{"formula": "oxygen vacancy near the Al2O3/Ge(001) interface", "case": "in amorphous Al2O3, 3.5 Å from interface 1 (Al2O3 on the top Ge(001) surface), site bonded to 3 Al", "xc": "HSE06 hybrid DFT", "remark": "one site in one model", "spin-only total magnetic moment of the supercell, charge state 0 [μB]": 0.00, "d(Al–Al), shortest across the vacancy in the 0 charge state [Å]": 3.00}
{"formula": "gas-phase reaction MoOI2 → MoOI + I", "xc": "CCSD(T)//PBE0-D3(BJ)", "remark": "not checked against measurements", "ΔrH(298 K) [kJ/mol]": 299.9}